orthorhombic TaY2S5 (space group Pnma) / r2SCAN+rVV10 / density: 5.52 g/cm3 / energy above the convex hull of competing phases: 77 meV atom⁻¹ / cohesive energy (E_coh): 5.94 eV/atom / Fermi-level density of states: 0.21 per eV per atom
Sr4SiP4 (space group P-43n) / LAK / density: 3.41 g/cm3 / energy above the convex hull of competing phases: -63 meV atom⁻¹
monoclinic Mo2MgCaN4 (space group P21/m) / DFT-r2SCAN / density: 6.05 g/cm3 / energy above the convex hull of competing phases: 195 meV atom⁻¹ / cohesive energy (E_coh): 5.16 eV/atom / Fermi-level density of states: 0.21 per eV per atom
monoclinic ZrAlScSe5 (space group C2/m) / r2SCAN+rVV10 / density: 4.56 g/cm3 / energy above the convex hull of competing phases: 30 meV atom⁻¹ / cohesive energy (E_coh): 4.92 eV/atom
rhombohedral NiB8 (space group R-3m) / DFT-r2SCAN / density: 3.89 g/cm3 / energy above the convex hull of competing phases: 218 meV atom⁻¹ / cohesive energy (E_coh): 5.86 eV/atom / Fermi-level density of states: 0.07 per eV per atom
trigonal Re2TaC2 (space group P-3m1) / DFT-r2SCAN / density: 16.75 g/cm3 / cohesive energy (E_coh): 7.73 eV/atom / Fermi-level density of states: 0.45 per eV per atom
tetragonal Pa2SiC2 (space group I4/mmm) / DFT-PBEsol / density: 11.36 g/cm3 / energy above the convex hull of competing phases: 7 meV atom⁻¹ / Fermi-level density of states: 0.70 per eV per atom
hexagonal Os5Re4B (space group P-6m2), no spin / DFT-r2SCAN / density: 20.97 g/cm3 / cohesive energy (E_coh): 7.72 eV/atom / Fermi-level density of states: 0.536 per eV per atom
trigonal MnRe2B2 (space group P-3m1) / DFT-r2SCAN / density: 13.21 g/cm3 / energy above the convex hull of competing phases: 182 meV atom⁻¹ / cohesive energy (E_coh): 6.31 eV/atom / Fermi-level density of states: 0.51 per eV per atom
orthorhombic IrFe2Li3As3 (space group Pmmn) / DFT-r2SCAN / density: 6.48 g/cm3 / energy above the convex hull of competing phases: 62 meV atom⁻¹ / cohesive energy (E_coh): 3.80 eV/atom / Fermi-level density of states: 0.19 per eV per atom
TiMnSi2 (space group Cmmm), no spin / DFT-r2SCAN / density: 5.13 g/cm3 / cohesive energy (E_coh): 4.83 eV/atom / Fermi-level density of states: 0.802 per eV per atom
Ba2GeO3 (space group P-3) / DFT-r2SCAN / density: 5.58 g/cm3 / cohesive energy (E_coh): 5.22 eV/atom
monoclinic CrVGe2 (space group P21), no spin / DFT-r2SCAN / density: 7.57 g/cm3 / cohesive energy (E_coh): 4.00 eV/atom / Fermi-level density of states: 0.78 per eV per atom
FeInIrS5 (space group Cc) / r2SCAN+rVV10 / density: 6.46 g/cm3 / energy above the convex hull of competing phases: 154 meV atom⁻¹ / cohesive energy (E_coh): 4.28 eV/atom
Sc2SiTe5 (space group P2/m) / r2SCAN+rVV10 / density: 5.06 g/cm3 / energy above the convex hull of competing phases: 48 meV atom⁻¹ / cohesive energy (E_coh): 4.13 eV/atom
monoclinic Be2ZnSi3N6 (space group C2) / DFT-r2SCAN / density: 3.89 g/cm3 / energy above the convex hull of competing phases: 34 meV atom⁻¹ / cohesive energy (E_coh): 5.54 eV/atom